Calculated properties

Rb3(B12H12)At (R-3m) by r²SCAN → calculated least direct gap 4.74 eV, calculated band gap with spin-orbit coupling 4.04 eV, calculated least direct gap with spin-orbit coupling 4.04 eV
BaZnSnSb2 (Cmc21) by r2SCAN+rVV10 → states at Fermi level with spin-orbit coupling 0.08 per eV per atom
Mg<sub>5</sub>AgAu<sub>2</sub> intermetallic (Pbam) by r²SCAN → permittivity at 633 nm (ε1) -22, permittivity at 633 nm (ε2) 10
Na3Ac2UTe6 (No. 12) by r2SCAN+rVV10 → nearest neighbours (U–Te) 3.20 Å, nearest neighbours (Na–Te) 3.24 Å, nearest neighbours (Ac–Te) 3.30 Å
MgZrAl<sub>2</sub> intermetallic (P4/mmm) by r²SCAN → reflectance (450 nm) 49 %, reflectance (550 nm) 55 %, reflectance (633 nm) 54 %, reflectance (650 nm) 53 %
potassium lithium copper fluoride KLiCuF<sub>6</sub> (C2/m) by r²SCAN → field gradient Vzz (K) -1.73 ×10²¹ V/m², field gradient's asymmetry (K) 0.16, quadrupole coupling size (K) 2.53 MHz, highest NQR line (K) 1.27 MHz, field gradient Vzz (Cu) -3.69 ×10²¹ V/m², field gradient's asymmetry (Cu) 0.01
ScGa<sub>2</sub>Al intermetallic (P4/mmm) by r²SCAN → electrons per atom (filled shells, Sc 3d) 2.2, band centre from the Fermi level (filled shells, Sc 3d) -2.29 eV, electrons per atom (filled shells, Ga 4s) 1.1, band centre from the Fermi level (filled shells, Ga 4s) -6.74 eV, electrons per atom (filled shells, Ga 4p) 2.2, band centre from the Fermi level (filled shells, Ga 4p) -3.80 eV
Ta5Nb4Rh (P4/mmm) by r²SCAN → calculated band gap with spin-orbit coupling 0.00 eV